First-principles data

4H-silicon carbide, Cl-Ga pair (Cl_C–Ga_Si), 4H polytype, charge +1, spin 1/2, on the hexagonal site of C and the hexagonal site of Si, about Cs symmetry, nucleus: Si with 4 C at 1.88 to 1.90 Å and 1 Si at 2.63 Å, 2.63 Å from the atom with the most spin, mean of 2 alike by r2SCAN on HSE06 geometries => atomic spin population (Voronoi partitioning) 0.050 electrons
clean RuAl(110) surface, C atom (bonded to 2 H, N and C) of intact adsorbed EtNH2, coverage 1.00 per nm² by PBEsol ΔSCF on r2SCAN+rVV10 geometries (remark: not checked against measurements) => core-level C 1s binding-energy shift (relative to C bonded to 2 H, N and C in gaseous EtNH2, after adding the adsorbate-free surface's work function) -0.53 eV
amorphous In-Ga-Zn oxide (In:Ga:Zn = 2:1:3), O atom (neighbours Zn at 1.87 Å (which has 3 O), Zn at 1.98 Å (4 O), Zn at 2.04 Å (4 O), Zn at 2.07 Å (5 O); 2.93 Å from the defect) at an O vacancy (charge +2; the missing O was bonded to 2 Ga and 1 Zn; nearest metals Ga at 1.4 Å, Zn at 2.2 Å, Ga at 2.5 Å, Zn at 2.7 Å and Zn at 2.8 Å) by r²SCAN (remark: such values missed their lab check; a learned potential made the glass; includes a lasting rearrangement of the glass) => ¹⁷O C_Q 1.22 MHz, quadrupolar asymmetry 0.48
P42/nmc tetragonal Hf0.5Zr0.5O2 containing 3.12% calcium and 3.12% tungsten on the metal sites, stress-free, one quasi-random Hf15Zr15CaWO64 cell by r2SCAN+rVV10 => V/N_cation 33.44 Å3
Ir(111), with a quarter layer of O in fcc hollows (2×2), band of the Ru-C stretch of CH bonded to two C and Ru (one mode per cell) at the reacting site after the step RuCp2 → C10H9Ru* + H* (RuCp2 dissociates at a C-H bond of a ring), 1.0 nm² cell by PBEsol (remark: the product may have lower forms) => mean bond distance of the stretching bonds 2.158 Å
the aqueous cleavage of the Ga-N bond of Ga(OH)2(H2O)-NHGa(OH)2(H2O) (a cluster model of GaN) by acetic acid, 3 further explicit waters, etchant at 1 mol/L, a path on which the metal first binds the new group by ωB97M-V/C-PCM//B3LYP-D4 (remark: this method missed its lab check; the metal has fewer neighbors than in many solids, so may react far more easily than its film; the metal may hold too few waters; ωB97M-V's barriers on metals are below measured ones; forms with a further bridge, which can be much lower, were left out) => ΔG‡(25 °C, largest rise from reactants or any earlier minimum) 54.2 kJ/mol, log10 of the Eyring rate constant per bond (s⁻¹) at 25 °C and 1 M etchant 3.3
NH2/NH-terminated a-Si3N4, reconstructed, then dosed with HF at 3.4 nm⁻², recoil ejection of Si from the surface, kick along the outward normal to the Si atom and not to its ligands, which has 3 Si-N and 1 Si-F bonds to the surface or its ligands and lies 2.02 Å below the highest atom, 1.16 nm² cell at 0 K, one trajectory after a recoil of 19.0 eV, the departing fragment being the kicked atoms with any ligands that hung on them, less any that have broken away by r2SCAN molecular dynamics (remark: a learned potential made the glass) => Δz(t = 11.15 fs) of the outgoing fragment 0.53 Å, Δz(t = 23.89 fs) of the outgoing fragment 1.03 Å, Δz(t = 38 fs) of the outgoing fragment 1.52 Å, Δz(t = 54.08 fs) of the outgoing fragment 2.01 Å, Δz(t = 72.73 fs) of the outgoing fragment 2.52 Å, Δz(t = 91.89 fs) of the outgoing fragment 3.02 Å
the aqueous cleavage of the Si-O bond of Si-OH at a corner of the cube Si8O12, whose other corners bear H (a cluster model of SiO2) by HF2⁻, 3 further explicit waters, etchant at 1 mol/L, associative path by ωB97M-V/C-PCM//B3LYP-D4 (remark: this method missed its lab check) => ΔG(separated reactants → product complex) at 25 °C 46.6 kJ/mol
bixbyite indium oxide, Mg-Si pair (Mg_In–Si_In), charge +1, spin 1/2, on the In site with 6 O at a mean 2.18 Å and the In site with 6 O at a mean 2.19 Å, about C1 symmetry by DD-PBE0 on HSE06 geometries (remark: a lower, rearranged state exists) => total spin population on the In atoms -0.02 electrons, total spin population on the Mg atoms 0.00 electrons, total spin population on the O atoms 1.03 electrons, total spin population on the Si atoms -0.01 electrons
Pt(CH3)3Cp adsorbed on Pt(111) by rev-vdW-DF2 (remark: this method missed its lab check on binding energies) => harmonic free energy of adsorption at 10 Pa and 200 °C 0.11 eV, harmonic free energy of adsorption at 10 Pa and 300 °C 0.40 eV, harmonic free energy of adsorption at 10 Pa and 400 °C 0.68 eV
a-InGaZnO (In:Ga:Zn = 1:2:1), O atom (bonded to 1 In and 2 Ga; to 3 Ga without the defect; 1.77 Å from the defect) at an O vacancy (charge +2; the missing O was bonded to 1 In, 2 Ga and 1 Zn; nearest metals In at 2.2 Å, Ga at 2.3 Å, Ga at 2.3 Å, Zn at 2.4 Å and Ga at 3.2 Å) by r²SCAN (remark: not checked against measurements; a learned potential made the glass; includes a lasting rearrangement of the glass; without the cell's charged background, about 0.2 eV higher per unit of positive charge; with the core hole its sign may differ) => O 1s BE shift (initial state only) vs. mean O BE of the defect-free film 0.75 eV, initial-state O 1s core-level binding energy shift relative to the same atom in the defect-free structure 0.69 eV
interstitial H in the near-interface region of the Al2O3/In-terminated InAs(001) system, 0.9 Å into the amorphous Al2O3 from interface 2, the lower cation-terminated (001) face of InAs against Al2O3, bonded to 1 O at charge +1, bonded to 1 Al at charge -1 by TASK (remark: one site in one model; one charge is only metastable; includes a wider rearrangement of the stack; not converged with the cell's size; its depth differs with its charge; the same calculation in HSE06 missed its lab check) => ε(+1/-1) − E_VBM, InAs 1.22 eV
C migration toward the Al-terminated (110) face of Al3Ta from below, 1.4 C atoms/nm², from its most stable site up to 2.15 Å deep to that on the surface by BEEF-vdW + harmonic transition-state theory on rescaled rev-vdW-DF2 geometries and vibrations (remark: not checked against measurements) => log₁₀ k (T = 200 °C, k in s⁻¹) -5.5, log₁₀ k (T = 300 °C, k in s⁻¹) -2.2, log₁₀ k (T = 400 °C, k in s⁻¹) 0.1
oxygen-assisted abstraction Rh(CH2CHCH2)(CO)2* + O* → Rh(CH2CHCH)(CO)2* + OH* on Rh(211) precovered with 7.5 O per nm², 1.07 nm² cell by harmonic transition-state theory on optB88-vdW//rev-vdW-DF2 (remark: the same calculation in rev-vdW-DF2 missed its lab check on clean surfaces' barriers; the layer rearranges into a higher form than its reference, and a lower one may exist; may be too fast, as any rise to the separated fragments isn't counted) => log10(kf/s⁻¹) at 200 °C, per site at unit coverages 2.0, log10(kf/s⁻¹) at 300 °C, per site at unit coverages 3.9, log10(kf/s⁻¹) at 400 °C, per site at unit coverages 5.2
the reaction Zr(CH3CH(CH2)CH3)CpCl2* → Zr(CH3C(CH2)CH3)CpCl2* + H* on Al-terminated D023-ZrAl3(110) by harmonic transition-state theory on r2SCAN+rVV10//rev-vdW-DF2 (remark: the same calculation in rev-vdW-DF2 missed its lab check on barriers; the barrier may be too low, as DFT didn't follow the whole path) => lg(k_fwd/s⁻¹) at 200 °C 8.4, lg(k_fwd/s⁻¹) at 300 °C 9.2, lg(k_fwd/s⁻¹) at 400 °C 9.8
molybdenum disulfide, S PKA, 2H polytype, bonded to 3 Mo, 150-atom cell at 0 K, at r2SCAN+rVV10's lattice, kicked about 3° off the line of one of its bonds, away from that neighbour, 98° from pointing at a bonded neighbour, 133° from the c axis, on a line that passes 0.2 Å from the S atom 4.8 Å ahead, one trajectory after a recoil of 9.09 eV by PBEsol on r2SCAN geometries (remark: not checked against measurements) => total formation energy of the relaxed residual defects 5.54 eV
gaseous RhBr4, name: rhodium tetrabromide by G0W0@ωB97X-D3(BJ)//ωB97X-D3(BJ) (remark: not checked against measurements) => BE of occupied level 13 (levels counted from the highest, degeneracies grouped) 13.2 eV, BE of occupied level 14 (levels counted from the highest, degeneracies grouped) 13.5 eV, BE of occupied level 15 (levels counted from the highest, degeneracies grouped) 13.5 eV, BE of occupied level 16 (levels counted from the highest, degeneracies grouped) 13.6 eV, BE of occupied level 17 (levels counted from the highest, degeneracies grouped) 13.7 eV, BE of occupied level 18 (levels counted from the highest, degeneracies grouped) 14.0 eV
O adatom on O-precovered (5.9 per nm²), Si-terminated TaSi2(10-12), 1.53 nm² cell by optB88-vdW//rev-vdW-DF2 (remark: the same calculation in rev-vdW-DF2 missed its lab check on clean surfaces; the surface itself rearranges) => reaction energy of formation from gaseous H2O and gaseous H2 -1.89 eV, change in E_ads with respect to the pristine surface (positive = less strongly bound) -0.24 eV
tungsten disulfide, W PKA, 2H polytype, bonded to 6 S, 150-atom cell at 0 K, at r2SCAN+rVV10's lattice, kicked about 3° off the line of one of its bonds, away from that neighbour, 42° from pointing at a bonded neighbour, 47° from the c axis, on a line that passes 1.3 Å from the S atom 3.8 Å ahead, one trajectory after a recoil of 20.6 eV by r2SCAN molecular dynamics => distance between the recoiling atom and its original site 93.05 fs into the recoil 2.57 Å, distance between the recoiling atom and its original site 142.19 fs into the recoil 3.16 Å, distance between the recoiling atom and its original site 209.08 fs into the recoil 3.65 Å, distance between the recoiling atom and its original site 316.09 fs into the recoil 3.05 Å, distance between the recoiling atom and its original site 470.03 fs into the recoil 2.72 Å, distance between the recoiling atom and its original site 708.54 fs into the recoil 3.12 Å
N3≡Ga• dangling bond near the HfO2/GaN(0001) interface, 0.7 Å into the GaN from interface 1, the Ga face, (0001), of GaN against HfO2, total charge 0, reaction: Ga-H → bare Ga + H on a nearby anion by r2SCAN + harmonic transition-state theory (remark: one path at one site in one model; only H's modes are counted; no tunnelling; not checked against measurements) => ratio of forward rate constants for H and D, kf(H)/kf(D), at 125 °C 2.0, ratio of forward rate constants for H and D, kf(H)/kf(D), at 400 °C 1.7
reaction SiH2Cl2* → SiH2Cl* + Cl* on Si-terminated PtSi(011) (axes b < a < c) precovered with 6.3 Cl per nm², 1.58 nm² cell by RPBE//rev-vdW-DF2 (remark: the layer rearranges into a higher form than its reference, and a lower one may exist; the surface itself rearranges; the barrier may be too high, as the path starts above the reactants' lowest state) => reverse activation barrier from the separately adsorbed products 1.65 eV
V_As + 2F defect close to the interface of Al2O3 on In0.5Ga0.5As(001) with cation termination, 2.0 Å into the In0.5Ga0.5As from interface 1, the upper cation-terminated (001) face of In0.5Ga0.5As against Al2O3 by r²SCAN (remark: one site in one model; includes a wider rearrangement of the stack; not checked against measurements) => defect passivation energy with a reservoir of F2 molecules and a mid-gap Fermi level in In0.5Ga0.5As (negative for an exothermic reaction) -7.91 eV, passivation reaction energy (negative if exothermic) from 2 HF, releasing H2 (Fermi level at mid-gap of In0.5Ga0.5As) -2.28 eV
the aqueous equilibrium [Mn(H2O)6]³⁺ + HPO4²⁻ ⇌ [Mn(H2PO4)(OH)(H2O)4]⁺ + H2O, ligand, in any protonation state: phosphate by PBE0-D3(BJ)/SMD//B3LYP-D4 with no outer waters (remark: the same calculation in ωB97M-V/SMD missed its lab check; the method's mean absolute error on like measurements is 10.0 log units) => base-10 logarithm of the binding constant K at 25 °C 35.3
amorphous In-Zn-O with In:Zn = 1:5, O atom (of those within 4 Å) whose 1s level changes most at an O vacancy holding one H (charge +1) by HSE06 ΔSCF on r2SCAN geometries (remark: not checked against measurements; a learned potential made the glass; without the cell's charged background, about 0.2 eV higher per unit of positive charge; some sites include a lasting rearrangement of the glass) => ΔEB(O 1s) relative to the O average in the defect-free film (mean of 19 sites) 0.10 eV, O 1s binding energy minus its mean over O atoms in the defect-free film, lowest of 19 sites -0.88 eV, XPS binding-energy shift of O 1s from the oxygen average in the defect-free film (highest value among 19 sites) 0.68 eV, O 1s core-level shift (CLS) from the mean O 1s binding energy of the defect-free film, averaged over the 4 sites with 2 In and 2 Zn nearest neighbours 0.09 eV, O 1s core-level shift (CLS) from the mean O 1s binding energy of the defect-free film, averaged over the 5 sites with 1 In and 3 Zn nearest neighbours 0.11 eV, mean O 1s core-level binding-energy shift over the 5 sites bonded to 4 Zn (relative to the O mean in the defect-free film) 0.32 eV
bare Al(111), Cl atom (in Cl4W; bonded to W; one of 2 alike) of the adsorbed product of the step WCl5 → WCl4* + Cl*, coverage 0.91 per nm² by r2SCAN ΔSCF on r2SCAN+rVV10 geometries (remark: not checked against measurements; the product may have lower forms) => BE(Cl 2p3/2) + Φ(adsorbate-free surface) − BE(Cl 2p3/2, Cl bonded to H in HCl gas) -5.18 eV, Cl 2p3/2 BE shift, initial-state part (adsorbate-free surface WF added, reference: Cl bonded to H in gas-phase HCl) -1.07 eV, electronic relaxation part of the work-function-corrected chlorine 2p3/2 XPS shift vs. Cl attached to H in HCl vapour (Φ of the adsorbate-free surface added) -4.11 eV
adsorbed cyclo[C(CH3)(SiH3)CHCHCHCH] on Si-terminated ZrSi2(021) (lattice setting c < a < b) by rev-vdW-DF2 (remark: this method missed its lab check) => adsorption energy, with more negative values meaning stronger binding -1.33 eV, formation energy (gas-phase references: CH4, SiH4, H2) 5.27 eV
gas-phase dissociation La(NMe2)3⁺ → La(NMe2)2⁺ + NMe2 by ωB97M-V//ωB97X-D3(BJ) (remark: not checked against measurements) => dissociation energy D_0 1.48 eV
MoOCl4 on B-precovered Mo(321) (16.2 B/nm²), 1.11 nm² cell by optB88-vdW//rev-vdW-DF2 (remark: the same calculation in rev-vdW-DF2 missed its lab check on clean surfaces; it may split as it lands; the search may have missed a lower arrangement of the layer) => adsorption energy, with more negative values meaning stronger binding -3.85 eV, change in E_ads with respect to the pristine surface (positive = less strongly bound) 2.94 eV
amorphous Ga-Zn oxide (Ga:Zn = 1:5), O atom (bonded to 2 Ga and 2 Zn at 1.86 to 2.30 Å), defect-free, quenched sample 7 by r2SCAN with semicore states (remark: such values missed their lab check; a learned potential made the glass) => ¹⁷O C_Q -3.51 MHz
SiO2/4H-SiC(11-20) stack, Si atom (bonded to 3 O at 1.61 to 1.63 Å and 1 Si at 2.49 Å; 1.4 Å from the defect's centre; 4.6 Å into the amorphous SiO2 from the interface) at an O vacancy (charge 0; 3.9 Å into the amorphous SiO2 from the interface) in a stack by r2SCAN ΔSCF on HSE06 geometries (remark: atoms' shifts narrowly missed their lab check; one small model of the interface; the frozen core made Si's shifts 12% too large in test molecules; includes this model's interface dipole) => shift in the silicon 2p core-electron binding energy from its mean inside the pristine 4H-SiC 1.89 eV
otherwise H-covered Si(001)-2×1 with rebonded SB steps, reaction Cl* + H* → HCl(g) (recombinative desorption) at the two atoms of the upper terrace's last dimer (Ge-Cl and Ge-H), 4.73 nm² cell by r2SCAN+rVV10 (remark: this method missed its lab check on barriers; no saddle was found) => activation energy Ea 2.18 eV
bare w-ZnO(10-10), ordered monolayer of the alcohol C12H26O (R-OH → RO* + H*, R = dodecyl, H* on a surface anion), 2.98 molecules per nm², 1 per cell by rev-vdW-DF2 (remark: this kind of calculation missed its lab check; such tilts were far too large) => chain tilt θt away from the perpendicular to the surface 59 deg